When an O vacancy near the interface of monoclinic HfO2(001) on amorphous SiO2 (4.8 Å into the amorphous SiO2 from interface 1, at a site bonded to 2 Si) is calculated with HSE06 hybrid DFT (remark: one site in one model; shallow levels aren't counted), the lowest-energy charge state with the Fermi level at the valence-band maximum of monoclinic HfO2 is 2 e and the stable q for EF = CBM of monoclinic HfO2 is 0.00 e.